Computed values

Task: estimate the HISS result for a vacancy–P defect pair (V_Si–P_Si) in α-quartz SiO₂ (net magnetization 2 μB (q = +1), 1 μB (q = 0)) (remark: one vibration describes it poorly; such values missed their lab check).
Answer: Huang Rhys factor (charge +1, from the geometry of charge 0) 43, effective phonon energy (charge +1, along the +1/0 configuration coordinate) 54 meV, Huang Rhys factor (charge 0, from the geometry of charge +1) 70, effective phonon energy (charge 0, along the +1/0 configuration coordinate) 65 meV and emission width at 0 K (electron capture at charge +1) 0.52 eV

Task: estimate the DFT-HSE06 result for P on O's site in wurtzite ZnO (P63mc) (net spin 0 μB at charge +3 and 1 μB at charge +2, in a metastable form at charge +3) (remark: the same atoms are lower as another defect; a lower electronic state was found; it has rearranged away from the named sites; one charge is never the lowest (negative U); one vibration describes it poorly; from an extrapolated curve; such values missed their lab check).
Answer: Huang Rhys factor (charge +2, from the geometry of charge +3) 58

Q: What does DFT-HSE06 give for a Ta interstitial defect (Taᵢ) in alpha-Al₂O₃ (overall spin moment 1 μB when the defect charge is 0, 2 μB when it is -1, metastable arrangement when it is 0) (remark: one charge is never the lowest (negative U); the spin is unsure; one vibration describes it poorly; such values missed their lab check)?
A: The Huang Rhys factor (charge 0, from the geometry of charge -1) is 47, the effective phonon energy (charge 0, along the 0/-1 configuration coordinate) is 41 meV, the effective phonon energy (charge -1, along the 0/-1 configuration coordinate) is 47 meV and the emission width at 0 K (hole capture at charge -1) is 0.52 eV.

Task: estimate the HISS result for F on N's site next to Ge on Ga's site in wurtzite GaN (P63mc) (net spin 0 μB at charge +3 and 1 μB at charge +2) (remark: one charge is never the lowest (negative U); the pair isn't bound at some charges; one vibration describes it poorly; such values missed their lab check).
Answer: Huang Rhys factor (charge +3, from the geometry of charge +2) 41, effective phonon energy (charge +3, along the +3/+2 configuration coordinate) 37 meV and effective phonon energy (charge +2, along the +3/+2 configuration coordinate) 33 meV

Q: What does DFT-HSE06 give for a C interstitial defect (Cᵢ) in zincblende GaAs (net magnetization 2 μB (q = 0), 1 μB (q = -1)) (remark: the spin is unsure; one vibration describes it poorly; such values missed their lab check)?
A: The Huang Rhys factor (charge 0, from the geometry of charge -1) is 46, the effective phonon energy (charge 0, along the 0/-1 configuration coordinate) is 8 meV, the Huang Rhys factor (charge -1, from the geometry of charge 0) is 33, the effective phonon energy (charge -1, along the 0/-1 configuration coordinate) is 15 meV and the emission width at 0 K (hole capture at charge -1) is 0.13 eV.

Q: What does DFT-HSE06 give for a H interstitial defect (Hᵢ) in cuprite (Cu₂O) (overall spin moment 0 μB when the defect charge is +1, 1 μB when it is 0, metastable arrangement when it is 0) (remark: one vibration describes it poorly; from an extrapolated curve; such values missed their lab check)?
A: The Huang Rhys factor (charge 0, from the geometry of charge +1) is 62.

Q: What does DFT-r2SCAN give for a substitutional F impurity at the O site (F_O) in alpha-quartz GeO₂ (P3₁21, trigonal) (overall spin moment 1 μB when the defect charge is 0, 0 μB when it is -1, metastable arrangement when it is 0) (remark: one charge is never the lowest (negative U); it has rearranged away from the named sites; one vibration describes it poorly; such values missed their lab check)?
A: The Huang Rhys factor (charge 0, from the geometry of charge -1) is 110, the effective phonon energy (charge 0, along the 0/-1 configuration coordinate) is 16 meV, the effective phonon energy (charge -1, along the 0/-1 configuration coordinate) is 25 meV and the emission width at 0 K (hole capture at charge -1) is 0.45 eV.